Computed values

Ti2TaNbC3 (#11), 2 + 2 superlattice
functional: PET-OMAD-S (machine-learned potential)
E_form: -0.8 eV atom⁻¹

ordered Ta0.5Nb0.5As2 (#10), 1 + 1 superlattice
functional: MACE-MPA-0 (machine-learned potential)
E_form: -0.5 eV atom⁻¹

SnGeTe2, sheet, two layers, turned 180°, Sn over a deeper Te
functional: rev-vdW-DF2
remark: doubtful
vacuum work function: 5.0 eV

FeNi2 (#164)
functional: MACE-MPA-0 (machine-learned potential)
atomic volume: 11 Å³/atom

CoPt2 (I4/mmm)
functional: DFT-PBEsol
E_form: -0.1 eV atom⁻¹

TiNbAl2 (P4/mmm), 1 + 1 superlattice
functional: BEEF-vdW
D(E) averaged from about 0.4 eV below to about 0.4 eV above E_F: 0.717 states/eV per atom
G_Hill: 66.74 GPa
Young's modulus (Voigt–Reuss–Hill average): 171.1 GPa
elastic tensor component C11: 255.3 GPa
elastic tensor component C12: 49.88 GPa
elastic tensor component C13: 93.32 GPa

Ce2Au2SiGe (#156), 1 + 1 superlattice
functional: MACE-MPA-0 (machine-learned potential)
atomic volume: 22 Å³/atom

Mg2ZnCdSSe3 (#8), 1 + 1 superlattice
functional: GLLB-SC
theoretical bandgap energy: 2.9 eV